formula	space group	system	functional	remark	result
LaYPt2	Amm2	-	r²SCAN-L	-	mean density of states in a window of roughly ±0.2 eV centred on E_F 0.687 states/eV per atom; Fermi velocity averaged over the Fermi surface 4.651 10⁵ m/s
Mg2NF	I41/amd	-	hybrid DFT (HSE06)	-	formation energy from the elements -1.91 eV atom⁻¹
tetragonal Fe2CoPd3	P4/mmm, #123	(110) surface plane, 5.6 Å film	vdW-DF-C09	doubtful: it includes the strain energy of another functional's geometry	E_surf 2.50 J/m²
hexagonal La3MnGaS7	P6_3, #173	V_La⁰, 24-atom cell	DFT (r2SCAN)	not the ground state	mean outward relaxation of the nearest neighbours around the defect 0.045 Å; largest displacement magnitude among host-lattice atoms 0.307 Å
MoReS3Te	Pm	neutral Mo interstitial, 24-atom cell	r²SCAN+rVV10	-	largest displacement magnitude among host-lattice atoms 0.457 Å
orthorhombic Cu5Hg2Al	Fmmm, #69	-	HISS	-	volume per atom 14.4 Å³/atom
monoclinic La3Al4Ge2	C2/m, #12	Zn_Ge, 1 in 6	PET-OMAD-S (machine-learned potential)	-	substitution energy E_sub 0.72 eV
hexagonal Mo2Ru3Ni	P-6m2, #187	(11-20) surface plane, 6.8 Å film	DFT (LDA)	doubtful: it includes the strain energy of another functional's geometry	E_surf 3.22 J/m²